Calculated properties

Crystal, Symmetry, Case, Theory, Remark, Result
NbIrZn, P-62m, "Mg substituting for Zn, 1 in 9", r2SCAN, -, density of electronic states g(E) within roughly 0.4 eV on either side of the Fermi level 0.692 states/eV per atom
CuNi4Zr, F-43m, "iron on the nickel site, 1 in 16", HSE06, -, density of electronic states g(E) within roughly 0.4 eV on either side of the Fermi level 0.346 states/eV per atom; spin polarization P close to the Fermi level -5.69 %; net μ_spin per cell 7.408 μB; maximum local spin moment 3.239 μB
Fe5Mn3Nb8, Pm-3m, -, mBEEF, -, density of electronic states g(E) within roughly 0.4 eV on either side of the Fermi level 0.687 states/eV per atom; spin polarization P close to the Fermi level 38.54 %; maximum local spin moment 1.836 μB
NbSi6Ti2, C222, -, HSEsol, -, density of electronic states g(E) within roughly 0.4 eV on either side of the Fermi level 0.244 states/eV per atom
K2NiF4-type O4Sr2V, -, -, v2-sregTM, -, density of electronic states g(E) within roughly 0.4 eV on either side of the Fermi level 0.282 states/eV per atom; spin polarization P close to the Fermi level 88.99 %; maximum local spin moment 0.917 μB
Pd7V5, C2/m, -, TM, -, density of electronic states g(E) within roughly 0.4 eV on either side of the Fermi level 0.996 states/eV per atom
Al4Au3GaLa2, C222, "lutetium on the lanthanum site, 1 in 6", r2SCAN, -, density of electronic states g(E) within roughly 0.4 eV on either side of the Fermi level 0.403 states/eV per atom
Mn4ScTi, F-43m, "zirconium on the scandium site, 1 in 4", SCAN, doubtful, density of electronic states g(E) within roughly 0.4 eV on either side of the Fermi level 0.689 states/eV per atom; spin polarization P close to the Fermi level 16.65 %; net μ_spin per cell 14.36 μB; maximum local spin moment 1.379 μB
γ-AlTi, P4/mmm, "silver on the aluminum site, 1 in 16", PBEsol, -, density of electronic states g(E) within roughly 0.4 eV on either side of the Fermi level 0.906 states/eV per atom
Sc4TiAs5, I4/m, "neutral Sc vacancy, 40-atom cell", LDA, -, density of electronic states g(E) within roughly 0.4 eV on either side of the Fermi level 0.283 states/eV per atom
ZrAgZnSn, Pmmm, -, r2SCAN+SOC, -, density of electronic states g(E) within roughly 0.4 eV on either side of the Fermi level 0.338 states/eV per atom
CoGe2Ir, P21, -, r2SCAN, -, density of electronic states g(E) within roughly 0.4 eV on either side of the Fermi level 0.480 states/eV per atom; ΔH_mix relative to CoGe (P213) and IrGe (P213) 5.186 meV/atom
Al3Cu4, R-3, -, LDA, -, density of electronic states g(E) within roughly 0.4 eV on either side of the Fermi level 0.202 states/eV per atom
B2C2Lu, P4/mbm, "nitrogen on the carbon site, 12.5% N", PBEsol, -, density of electronic states g(E) within roughly 0.4 eV on either side of the Fermi level 0.169 states/eV per atom
MoNb11, Cmmm, -, r2SCAN+D3(BJ)-ATM, -, density of electronic states g(E) within roughly 0.4 eV on either side of the Fermi level 1.280 states/eV per atom
AsCu2SbSr, P4/nmm, "tin on the antimony site, 1 in 8", r2SCAN+SOC, -, density of electronic states g(E) within roughly 0.4 eV on either side of the Fermi level 0.339 states/eV per atom